Simulation summary

crystal  space group  theory  computed energy gap [eV]
UP2O7  No. 1  HSE  3.5
Y6PtAs2Te3  C2/m  r²SCAN+rVV10  0.0